{"compound": "Ag2SbAlSe4", "space_group": "I-4", "method": "DFT-PBEsol", "formation enthalpy [eV atom⁻¹]": -0.27}